First-principles data

layered Ruddlesden-Popper perovskite Ba4Hf3O10, (001) film at -2% biaxial strain, space group Cmce, the ideal Ruddlesden-Popper cell's axes a ≤ b | PBEsol on r2SCAN+rVV10 geometries (remark: not checked against measurements) | mean Born effective charge of Ba along a 2.69 e | mean Born effective charge of Ba along b 2.69 e | mean Born effective charge of Ba along c 2.86 e | mean Born effective charge of Hf along a 5.90 e | mean Born effective charge of Hf along b 5.90 e | mean Born effective charge of Hf along c 5.34 e
perovskite BaZrO3 with 1 Sc for Zr and 1 F for O in 8 formula units, lowest arrangement found, stress-free, space group Pm, pseudocubic axes a ≤ b ≤ c | PBEsol on r2SCAN+rVV10 geometries (remark: not checked against measurements; its symmetry isn't settled) | mean Born effective charge of Ba along a 2.71 e | mean Born effective charge of Ba along b 2.73 e | mean Born effective charge of Ba along c 2.79 e | mean Born effective charge of Zr along a 6.04 e | mean Born effective charge of Zr along b 6.04 e | mean Born effective charge of Zr along c 5.85 e
(Y, Nb) co-doped BaZrO3 perovskite (1 Y and 1 Nb on Zr sites per 8 f.u.), lowest arrangement found, stress-free, space group P4/m, pseudocubic axes a ≤ b ≤ c | PBEsol on r2SCAN+rVV10 geometries (remark: not checked against measurements) | mean Born effective charge of Ba along a 2.71 e | mean Born effective charge of Ba along b 2.71 e | mean Born effective charge of Ba along c 2.82 e | mean Born effective charge of Zr along a 6.09 e | mean Born effective charge of Zr along b 6.09 e | mean Born effective charge of Zr along c 6.08 e
BaZrO3 (perovskite, 8 f.u. cell, 1 Zn in place of Zr, 2 La in place of Ba), lowest arrangement found, stress-free, space group P1, pseudocubic axes a ≤ b ≤ c | PBEsol on r2SCAN+rVV10 geometries (remark: not checked against measurements) | mean Born effective charge of Ba along a 2.73 e | mean Born effective charge of Ba along b 2.78 e | mean Born effective charge of Ba along c 2.79 e | mean Born effective charge of La along a 3.98 e | mean Born effective charge of La along b 4.41 e | mean Born effective charge of La along c 4.17 e
BaTiO3 (perovskite, 8 f.u. cell, 6 Y in place of Ba, 6 Al in place of Ti), one quasi-random cell, stress-free, space group Cc, pseudocubic axes a ≤ b ≤ c | PBEsol on r2SCAN+rVV10 geometries (remark: not checked against measurements) | mean Born effective charge of Ba along a 2.77 e | mean Born effective charge of Ba along b 2.91 e | mean Born effective charge of Ba along c 2.91 e | mean Born effective charge of Y along a 4.06 e | mean Born effective charge of Y along b 4.04 e | mean Born effective charge of Y along c 4.04 e